DFT results

Sr₃NiO₄ (R3̄c) was studied in rigid-ion Morse (force field), where its VRH shear modulus G equals 35.52 GPa, its Young's modulus (Voigt–Reuss–Hill average) equals 91.71 GPa, its elastic tensor component C11 equals 128.1 GPa, its elastic tensor component C12 equals 51.42 GPa, its elastic tensor component C13 equals 43.22 GPa and its elastic tensor component C33 equals 126.7 GPa. Within PET-OMat-S (machine-learned potential), La6YSe8 (Fm-3m) is found to have a VRH shear modulus G of 29.61 GPa, a Young's modulus (Voigt–Reuss–Hill average) of 75.88 GPa, an elastic tensor component C11 of 139.3 GPa, an elastic tensor component C12 of 17.18 GPa, an elastic tensor component C44 of 17.39 GPa and a Poisson's ratio νH in the Hill approximation of 0.281. Within PET-OMat-S (machine-learned potential), YbCu₂ (Fd3̄m) is found to have a VRH shear modulus G of 32.64 GPa, a Young's modulus (Voigt–Reuss–Hill average) of 87.93 GPa, an elastic tensor component C11 of 133.2 GPa, an elastic tensor component C12 of 77.10 GPa, an elastic tensor component C44 of 36.09 GPa and a Poisson's ratio νH in the Hill approximation of 0.347. Within MACE-MPA-0 (machine-learned potential), MgCdZn₄Se₆ (Cm) is found to have a VRH shear modulus G of 20.86 GPa, a Young's modulus (Voigt–Reuss–Hill average) of 55.04 GPa, a Poisson's ratio νH in the Hill approximation of 0.319, an isotropic aggregate VP of 4.060 km s⁻¹, an isotropic aggregate VS of 2.092 km s⁻¹ and an elastic Debye temperature θD of 237.5 K. Within SevenNet-0 (machine-learned potential), Y₆In₂CN (P4/mmm) is found to have a VRH shear modulus G of 32.91 GPa, a Young's modulus (Voigt–Reuss–Hill average) of 85.91 GPa, an elastic tensor component C11 of 132.9 GPa, an elastic tensor component C12 of 46.10 GPa, an elastic tensor component C13 of 44.66 GPa and an elastic tensor component C33 of 125.1 GPa. In₆AlAs₇ (R3m) was studied in PET-OMAD-S (machine-learned potential), where its VRH shear modulus G equals 25.73 GPa, its Young's modulus (Voigt–Reuss–Hill average) equals 66.76 GPa, its elastic tensor component C11 equals 95.27 GPa, its elastic tensor component C12 equals 37.51 GPa, its elastic tensor component C13 equals 31.76 GPa and its elastic tensor component C33 equals 101.9 GPa. Within MACE-MPA-0 (machine-learned potential), CuRuAl₁₂ (R3̄) is found to have a VRH shear modulus G of 29.38 GPa, a Young's modulus (Voigt–Reuss–Hill average) of 80.50 GPa, an elastic tensor component C11 of 143.9 GPa, an elastic tensor component C12 of 86.65 GPa, an elastic tensor component C13 of 85.43 GPa and an elastic tensor component C33 of 127.8 GPa. Within PET-MAD-S 1.6 (machine-learned potential), Ba₂WInO₆ (Fm3̄m) (on the lattice of Ba2WAlO6) is found to have a VRH shear modulus G of 123.8 GPa, a Young's modulus (Voigt–Reuss–Hill average) of 322.3 GPa, an elastic tensor component C11 of 490.4 GPa, an elastic tensor component C12 of 161.9 GPa, an elastic tensor component C44 of 102.3 GPa and a Poisson's ratio νH in the Hill approximation of 0.302. Sr3Bi2 (R-3) was studied in PET-MAD-S 1.6 (machine-learned potential), where its VRH shear modulus G equals 17.41 GPa, its Young's modulus (Voigt–Reuss–Hill average) equals 42.60 GPa, its elastic tensor component C11 equals 54.86 GPa, its elastic tensor component C12 equals 19.30 GPa, its elastic tensor component C13 equals 12.15 GPa and its elastic tensor component C33 equals 38.96 GPa. La₈P₂Te₄SeS (C2/m) was studied in PET-OMat-S (machine-learned potential), where its VRH shear modulus G equals 30.25 GPa, its Young's modulus (Voigt–Reuss–Hill average) equals 77.77 GPa, its Poisson's ratio νH in the Hill approximation equals 0.286, its isotropic aggregate VP equals 4.064 km s⁻¹, its isotropic aggregate VS equals 2.227 km s⁻¹ and its elastic Debye temperature θD equals 236.5 K. Within PET-OMat-S (machine-learned potential), Nb₃Mn₅Co₃Ga (P3m1) is found to have a VRH shear modulus G of 77.54 GPa, a Young's modulus (Voigt–Reuss–Hill average) of 204.5 GPa, an elastic tensor component C11 of 301.0 GPa, an elastic tensor component C12 of 133.6 GPa, an elastic tensor component C13 of 126.3 GPa and an elastic tensor component C33 of 315.6 GPa. Y3Pd2Al7 (R-3m) was studied in PET-MAD-S 1.6 (machine-learned potential), where its VRH shear modulus G equals 61.39 GPa, its Young's modulus (Voigt–Reuss–Hill average) equals 148.8 GPa, its elastic tensor component C11 equals 160.1 GPa, its elastic tensor component C12 equals 36.35 GPa, its elastic tensor component C13 equals 51.84 GPa and its elastic tensor component C33 equals 176.6 GPa. Within r²SCAN+rVV10, MgZn₂Cl₆ (C2/m) is found to have a VRH shear modulus G of 14.06 GPa, a Young's modulus (Voigt–Reuss–Hill average) of 35.88 GPa and a Poisson's ratio νH in the Hill approximation of 0.276. Within PET-OMat-S+D3(BJ) (machine-learned potential), In₄Al₂NAs₅ (P3m1) is found to have a VRH shear modulus G of 27.39 GPa, a Young's modulus (Voigt–Reuss–Hill average) of 71.90 GPa, an elastic tensor component C11 of 98.74 GPa, an elastic tensor component C12 of 45.23 GPa, an elastic tensor component C13 of 39.19 GPa and an elastic tensor component C33 of 132.7 GPa. MoWPt₆Ge₈ (R3) was studied in MACE-MPA-0 (machine-learned potential), where its VRH shear modulus G equals 16.61 GPa, its Young's modulus (Voigt–Reuss–Hill average) equals 47.64 GPa, its elastic tensor component C11 equals 127.8 GPa, its elastic tensor component C12 equals 108.1 GPa, its elastic tensor component C13 equals 112.9 GPa and its elastic tensor component C33 equals 182.7 GPa. Within MACE-MPA-0 (machine-learned potential), MoIr₃Ni₂ (C2/m) is found to have a VRH shear modulus G of 126.9 GPa, a Young's modulus (Voigt–Reuss–Hill average) of 332.9 GPa, a Poisson's ratio νH in the Hill approximation of 0.311, an isotropic aggregate VP of 5.368 km s⁻¹, an isotropic aggregate VS of 2.810 km s⁻¹ and an elastic Debye temperature θD of 392.1 K. Within MACE-MPA-0 (machine-learned potential), TiPdSi (Pnma) is found to have a VRH shear modulus G of 77.99 GPa, a Young's modulus (Voigt–Reuss–Hill average) of 201.6 GPa, a Poisson's ratio νH in the Hill approximation of 0.292, an isotropic aggregate VP of 6.260 km s⁻¹, an isotropic aggregate VS of 3.391 km s⁻¹ and an elastic Debye temperature θD of 458.0 K. W₅Rh (P4/mmm) was studied in SevenNet-0 (machine-learned potential), where its VRH shear modulus G equals 41.48 GPa, its Young's modulus (Voigt–Reuss–Hill average) equals 119.5 GPa, its elastic tensor component C11 equals 392.6 GPa, its elastic tensor component C12 equals 337.8 GPa, its elastic tensor component C13 equals 309.5 GPa and its elastic tensor component C33 equals 359.8 GPa. Within MACE-MPA-0 (machine-learned potential), HfPdCdAl (F4̄3m) is found to have a VRH shear modulus G of 21.13 GPa, a Young's modulus (Voigt–Reuss–Hill average) of 59.93 GPa, an elastic tensor component C11 of 128.0 GPa, an elastic tensor component C12 of 118.3 GPa, an elastic tensor component C44 of 49.56 GPa and a Poisson's ratio νH in the Hill approximation of 0.418. TlNiInF6 (P312) (on the lattice of TlNiGaF6) was studied in PBEsol, where its VRH shear modulus G equals 11.48 GPa, its Young's modulus (Voigt–Reuss–Hill average) equals 32.13 GPa, its elastic tensor component C11 equals 78.49 GPa, its elastic tensor component C12 equals 55.74 GPa, its elastic tensor component C13 equals 44.19 GPa and its elastic tensor component C33 equals 54.52 GPa. Within PET-OMat-S (machine-learned potential), AlGaSSe₂ (P1) is found to have a VRH shear modulus G of 18.94 GPa, a Young's modulus (Voigt–Reuss–Hill average) of 46.02 GPa, a maximum zone-centre phonon frequency ω_max of the modelled cell of 467.1 1/cm, a ΔE relative to the Pmm2 configuration of 0.826 meV per atom, a Poisson's ratio νH in the Hill approximation of 0.215 and an isotropic aggregate VP of 3.948 km s⁻¹. Co2PdNi3 (P2/m) was studied in EAM (force field), where its VRH shear modulus G equals 61.81 GPa, its Young's modulus (Voigt–Reuss–Hill average) equals 165.2 GPa, its Poisson's ratio νH in the Hill approximation equals 0.337, its isotropic aggregate VP equals 5.161 km s⁻¹, its isotropic aggregate VS equals 2.561 km s⁻¹ and its elastic Debye temperature θD equals 376.3 K. Hf₆MoSi (Pm3̄) was studied in PET-OMAD-S (machine-learned potential), where its VRH shear modulus G equals 32.60 GPa, its Young's modulus (Voigt–Reuss–Hill average) equals 89.47 GPa, its elastic tensor component C11 equals 181.7 GPa, its elastic tensor component C12 equals 84.44 GPa, its elastic tensor component C44 equals 24.81 GPa and its Poisson's ratio νH in the Hill approximation equals 0.372. Within MACE-MPA-0 (machine-learned potential), TaW₂Ti₄V₂ (C2/m) is found to have a VRH shear modulus G of 43.03 GPa, a Young's modulus (Voigt–Reuss–Hill average) of 117.0 GPa, a Poisson's ratio νH in the Hill approximation of 0.360, an isotropic aggregate VP of 4.508 km s⁻¹, an isotropic aggregate VS of 2.110 km s⁻¹ and an elastic Debye temperature θD of 280.2 K. Within PET-MAD-S 1.6 (machine-learned potential), CuAlBr4 (I-4) is found to have a VRH shear modulus G of 7.95 GPa, a Young's modulus (Voigt–Reuss–Hill average) of 19.41 GPa, an elastic tensor component C11 of 17.60 GPa, an elastic tensor component C12 of 4.24 GPa, an elastic tensor component C13 of 10.97 GPa and an elastic tensor component C33 of 23.25 GPa. Within MACE-MPA-0 (machine-learned potential), CoFe₂Zn (P4mm) is found to have a VRH shear modulus G of 67.62 GPa, a Young's modulus (Voigt–Reuss–Hill average) of 177.3 GPa, an elastic tensor component C11 of 202.6 GPa, an elastic tensor component C12 of 142.6 GPa, an elastic tensor component C13 of 132.8 GPa and an elastic tensor component C33 of 188.2 GPa. SiGe (P3m1) was studied in LDA, where its VRH shear modulus G equals 61.94 GPa, its Young's modulus (Voigt–Reuss–Hill average) equals 149.8 GPa, its elastic tensor component C11 equals 177.1 GPa, its elastic tensor component C12 equals 48.17 GPa and its elastic tensor component C13 equals 32.27 GPa. 3R-WS₂ was studied in GFN1-xTB (tight binding) (remark: doubtful: it relaxed to a cell whose proportions differ from the given one's by over 8%), where its VRH shear modulus G equals 38.56 GPa, its Young's modulus (Voigt–Reuss–Hill average) equals 95.87 GPa, its energy relative to the 2H phase equals -1.13 meV per atom and its Poisson's ratio νH in the Hill approximation equals 0.243. When WS2 (P63/mmc) is measured, the Young's modulus is 302.4 GPa (monolayer). Within rev-vdW-DF2, SnO (Pmn2₁) is found to have a VRH shear modulus G of 13.03 GPa, a Young's modulus (Voigt–Reuss–Hill average) of 31.97 GPa and a Poisson's ratio νH in the Hill approximation of 0.227. Within SevenNet-l3i5 (machine-learned potential), Au2Ag3 (I4/mmm) is found to have a VRH shear modulus G of 20.00 GPa, a Young's modulus (Voigt–Reuss–Hill average) of 56.67 GPa, an E − E(R3̄m) of 0.11 meV per atom, a Poisson's ratio νH in the Hill approximation of 0.417, an isotropic aggregate VP of 3.259 km s⁻¹ and an isotropic aggregate VS of 1.232 km s⁻¹. ZnSe (R3m) was studied in PET-MAD-S 1.6+D3(BJ) (machine-learned potential), where its VRH shear modulus G equals 29.18 GPa, its Young's modulus (Voigt–Reuss–Hill average) equals 75.87 GPa, its elastic tensor component C11 equals 105.2 GPa, its elastic tensor component C12 equals 45.47 GPa, its elastic tensor component C13 equals 36.84 GPa and its elastic tensor component C33 equals 120.0 GPa. When ZnSe (F-43m) is measured, the shear modulus is 29.1 GPa and the Young's modulus is 71 GPa (298 K, Irtran 4). V₂Ni₃ (I4/mmm) was studied in MACE-MPA-0 (machine-learned potential), where its VRH shear modulus G equals 71.38 GPa, its Young's modulus (Voigt–Reuss–Hill average) equals 189.5 GPa, its elastic tensor component C11 equals 284.6 GPa, its elastic tensor component C12 equals 96.60 GPa, its elastic tensor component C13 equals 146.1 GPa and its elastic tensor component C33 equals 320.5 GPa.